Computed values

Q: What does DFT (LDA) give for polar orthorhombic (Pca21) ZrO2 with Ga on 6.25% of the cation sites and Ta on 6.25% of the cation sites (stress-free, one quasi-random Zr28Ga2Ta2O64 cell) (remark: not checked against measurements)?
A: The isotropic aggregate bulk modulus, (KV + KR)/2 is 211 GPa and the modulus of rigidity (Hill average) is 102 GPa.

Q: What does DFT (LDA) give for charge-compensated La/Ti co-doped polar orthorhombic HfO2 (Pca2_1) with La on 12.5% and Ti on 6.25% of cation sites and vacancies on 3.12% of O sites (unstressed, disorder represented by a single Hf26La4Ti2O62 quasirandom cell) (remark: not checked against measurements; the polar phase is strongly distorted; uncertain, as one strain is very soft)?
A: The isotropic aggregate bulk modulus, (KV + KR)/2 is 196 GPa and the modulus of rigidity (Hill average) is 77 GPa.

Task: estimate the r2SCAN+rVV10 result for monoclinic (P21/c) ZrO2 with Y on 3.12% of cation sites and F on 1.56% of anion sites (unstressed, disorder represented by a single Zr31YO63F quasirandom cell) (remark: not checked against measurements).
Answer: isotropic aggregate bulk modulus, (KV + KR)/2 170 GPa and modulus of rigidity (Hill average) 91 GPa

Q: What does DFT-r2SCAN give for polar orthorhombic (Pca21) HfO2 with Ce on 6.25% of the cation sites (stress-free, one quasi-random Hf30Ce2O64 cell) (remark: not checked against measurements)?
A: The isotropic aggregate bulk modulus, (KV + KR)/2 is 217 GPa and the modulus of rigidity (Hill average) is 112 GPa.

Q: What does r2SCAN+rVV10 give for polar orthorhombic (Pca21) ZrO2 with Ga on 3.12% of the cation sites and Ta on 3.12% of the cation sites (unstressed, disorder represented by a single Zr30GaTaO64 quasirandom cell) (remark: not checked against measurements)?
A: The isotropic aggregate bulk modulus, (KV + KR)/2 is 202 GPa and the modulus of rigidity (Hill average) is 105 GPa.

Task: estimate the DFT-r2SCAN result for polar orthorhombic (Pca21) HfO2 with Al on 3.12% of the cation sites and V on 3.12% of the cation sites (unstressed, disorder represented by a single Hf30AlVO64 quasirandom cell) (remark: not checked against measurements).
Answer: isotropic aggregate bulk modulus, (KV + KR)/2 190 GPa and modulus of rigidity (Hill average) 101 GPa

Q: What does r2SCAN+rVV10 give for ZrO2 (polar orthorhombic Pca2₁) doped with Zn on 3.12% of the cation sublattice and charge-balanced by vacancies on 1.56% of O sites (unstressed, disorder represented by a single Zr31ZnO63 quasirandom cell) (remark: not checked against measurements)?
A: The isotropic aggregate bulk modulus, (KV + KR)/2 is 202 GPa and the modulus of rigidity (Hill average) is 101 GPa.

Q: What does DFT-PBEsol give for polar orthorhombic (Pca21) ZrO2 with In on 3.12% of the cation sites and Ta on 3.12% of the cation sites (unstressed, disorder represented by a single Zr30InTaO64 quasirandom cell) (remark: not checked against measurements)?
A: The isotropic aggregate bulk modulus, (KV + KR)/2 is 204 GPa and the modulus of rigidity (Hill average) is 102 GPa.

Q: What does DFT-HSE06 give for polar orthorhombic (Pca21) ZrO2 with Y on 12.5% of the cation sites and Nb on 12.5% of the cation sites (unstressed, disorder represented by a single Zr24Y4Nb4O64 quasirandom cell) (remark: not checked against measurements)?
A: The isotropic aggregate bulk modulus, (KV + KR)/2 is 151 GPa and the modulus of rigidity (Hill average) is 91 GPa.

Q: What does DFT (LDA) give for charge-compensated La/Gd co-doped polar orthorhombic Hf0.5Zr0.5O2 (Pca2_1) with La on 3.12% and Gd on 3.12% of cation sites and vacancies on 1.56% of O sites (unstressed, disorder represented by a single Hf15Zr15LaGdO63 quasirandom cell) (remark: not checked against measurements)?
A: The isotropic aggregate bulk modulus, (KV + KR)/2 is 216 GPa and the modulus of rigidity (Hill average) is 105 GPa.

Task: estimate the DFT-PBEsol result for Hf0.5Zr0.5O2 (polar orthorhombic Pca2₁) doped with Pb on 9.38% of the cation sublattice and charge-balanced by vacancies on 4.69% of O sites (unstressed, disorder represented by a single Zr15Hf14Pb3O61 quasirandom cell) (remark: not checked against measurements).
Answer: isotropic aggregate bulk modulus, (KV + KR)/2 160 GPa and modulus of rigidity (Hill average) 83 GPa

Task: estimate the r2SCAN+rVV10 result for monoclinic (P21/c) ZrO2 with K on 6.25% of the cation sites and compensating vacancies on 4.69% of the O sites (stress-free, one quasi-random Zr30K2O61 cell) (remark: not checked against measurements).
Answer: isotropic aggregate bulk modulus, (KV + KR)/2 156 GPa and modulus of rigidity (Hill average) 81 GPa

Task: estimate the r2SCAN+rVV10 result for tetragonal ZrO2 (P42/nmc) whose cation sites are 12.5% La and 6.25% Ti and whose O sites are 3.12% vacant for charge compensation (unstressed, disorder represented by a single Zr26La4Ti2O62 quasirandom cell) (remark: not checked against measurements; the tetragonal cell is distorted, and is tetragonal only on average).
Answer: isotropic aggregate bulk modulus, (KV + KR)/2 193 GPa and modulus of rigidity (Hill average) 49 GPa

Task: estimate the r2SCAN+rVV10 result for tetragonal (P42/nmc) HfO2 with Sc on 6.25% of the cation sites and compensating vacancies on 1.56% of the O sites (stress-free, one quasi-random Hf30Sc2O63 cell) (remark: not checked against measurements).
Answer: isotropic aggregate bulk modulus, (KV + KR)/2 189 GPa and modulus of rigidity (Hill average) 47 GPa

Q: What does r2SCAN+rVV10 give for (Lu, Nb) co-doped monoclinic HfO2 (P21/c) with 12.5% Lu and 12.5% Nb on the cation sites (unstressed, disorder represented by a single Hf24Lu4Nb4O64 quasirandom cell) (remark: not checked against measurements)?
A: The isotropic aggregate bulk modulus, (KV + KR)/2 is 173 GPa and the modulus of rigidity (Hill average) is 97 GPa.

Task: estimate the DFT (LDA) result for polar orthorhombic (Pca21) HfO2 with Cd on 3.12% of the cation sites and compensating vacancies on 1.56% of the O sites (stress-free, one quasi-random Hf31CdO63 cell) (remark: not checked against measurements).
Answer: isotropic aggregate bulk modulus, (KV + KR)/2 231 GPa and modulus of rigidity (Hill average) 112 GPa

Task: estimate the r2SCAN+rVV10 result for O-deficient Sc-doped monoclinic HfO2 (P21/c), 6.25% of cations replaced by Sc, 1.56% of O sites vacant to balance the dopant and 3.12% more vacant and uncompensated (unstressed, disorder represented by a single Hf30Sc2O61 quasirandom cell) (remark: not checked against measurements).
Answer: isotropic aggregate bulk modulus, (KV + KR)/2 190 GPa and modulus of rigidity (Hill average) 98 GPa

Q: What does DFT (LDA) give for polar orthorhombic (Pca21) HfO2 with Al on 6.25% of the cation sites, Sc on 6.25% of the cation sites and compensating vacancies on 3.12% of the O sites (stress-free, one quasi-random Hf28Al2Sc2O62 cell) (remark: not checked against measurements; the polar phase is strongly distorted; uncertain, as one strain is very soft)?
A: The isotropic aggregate bulk modulus, (KV + KR)/2 is 212 GPa and the modulus of rigidity (Hill average) is 85 GPa.

Task: estimate the r2SCAN+rVV10 result for P42/nmc HfO2 containing 12.5 cation% P and compensating cation vacancies on 3.12% of the cation sites (unstressed, disorder represented by a single Hf27P4O64 quasirandom cell) (remark: not checked against measurements; the tetragonal cell is distorted, and is tetragonal only on average).
Answer: isotropic aggregate bulk modulus, (KV + KR)/2 167 GPa and modulus of rigidity (Hill average) 49 GPa

Task: estimate the DFT-r2SCAN result for Pca2₁ Hf0.5Zr0.5O2 with 6.25% Sc on cation sites and 3.12% F on anion sites (unstressed, disorder represented by a single Hf15Zr15Sc2O62F2 quasirandom cell) (remark: not checked against measurements).
Answer: isotropic aggregate bulk modulus, (KV + KR)/2 210 GPa and modulus of rigidity (Hill average) 110 GPa

Task: estimate the DFT-HSE06 result for W-substituted orthorhombic Pca2_1 Hf0.5Zr0.5O2 (W on 6.25% of cation sites) compensated by vacancies on 3.12% of cation sites (unstressed, disorder represented by a single Zr15Hf14W2O64 quasirandom cell) (remark: not checked against measurements).
Answer: isotropic aggregate bulk modulus, (KV + KR)/2 159 GPa and modulus of rigidity (Hill average) 96 GPa

Task: estimate the DFT-r2SCAN result for polar orthorhombic (Pca21) HfO2 with Gd on 3.12% of the cation sites and Nb on 3.12% of the cation sites (unstressed, disorder represented by a single Hf30GdNbO64 quasirandom cell) (remark: not checked against measurements).
Answer: isotropic aggregate bulk modulus, (KV + KR)/2 215 GPa and modulus of rigidity (Hill average) 114 GPa

Task: estimate the DFT-HSE06 result for charge-compensated Y/Sc co-doped polar orthorhombic ZrO2 (Pca2_1) with Y on 3.12% and Sc on 3.12% of cation sites and vacancies on 1.56% of O sites (unstressed, disorder represented by a single Zr30YScO63 quasirandom cell) (remark: not checked against measurements).
Answer: isotropic aggregate bulk modulus, (KV + KR)/2 205 GPa and modulus of rigidity (Hill average) 101 GPa

Task: estimate the DFT-PBEsol result for polar orthorhombic HfO2 (space group Pca2_1) with compensating V_O on 1.56% of O sites and Al on 6.25% of cation sites, the dopants filling adjacent cation planes normal to the b axis in turn (unstrained Hf30Al2O63 supercell) (remark: not checked against measurements).
Answer: isotropic aggregate bulk modulus, (KV + KR)/2 195 GPa and modulus of rigidity (Hill average) 98 GPa